DFT results

Q: What does DFT (r2SCAN) give for Lu3PbC (Pm-3m)?
A: The compression modulus is 92 GPa.

Task: estimate the r²SCAN+rVV10 result for RbAg5Te3 (P4/mmm).
Answer: compression modulus 38 GPa

Task: estimate the DFT (r2SCAN) result for AlB2-type GdSi2.
Answer: compression modulus 88 GPa

Q: What does DFT (r2SCAN) give for chalcopyrite CuGaTe2?
A: The compression modulus is 55 GPa.
When CuGaTe2 (I-42d) is measured, the bulk modulus is 44 GPa (chalcopyrite).

Task: estimate the r²SCAN+rVV10 result for Cs2MgFe(CN)6 (Fm-3m).
Answer: compression modulus 58 GPa

Task: estimate the r²SCAN+rVV10 result for PtSi2As2 (Cc).
Answer: compression modulus 123 GPa

Task: estimate the DFT (r2SCAN) result for ZrCo3BeB (P6/mmm) (no spin).
Answer: compression modulus 216 GPa

Q: What does DFT (r2SCAN) give for YAuGe (P63mc)?
A: The compression modulus is 101 GPa.

Task: estimate the r²SCAN+rVV10 result for RbBO2 (Cmc21).
Answer: compression modulus 42 GPa

Q: What does r²SCAN+rVV10 give for Rb2Tl8S5 (P1)?
A: The compression modulus is 20 GPa.

Task: estimate the DFT (r2SCAN) result for Ce2RuIr3 (R-3m) (no spin).
Answer: compression modulus 202 GPa

Task: estimate the r²SCAN+rVV10 result for Cr3O8 (C2/m).
Answer: compression modulus 37 GPa